1. Sr5Ge2Sb (space group Fmmm), neutral Sr vacancy (9-fold site), 32-atom cell: SCAN+rVV10 density of electronic states g(E) within roughly 0.4 eV on either side of the Fermi level 0.316 states/eV per atom
2. η2-AlCu (space group C2/m), Bi incorporated on the Al sublattice (next to 5 Al and 6 Cu), 1-in-15 replacement: r2SCAN density of electronic states g(E) within roughly 0.4 eV on either side of the Fermi level 0.235 states/eV per atom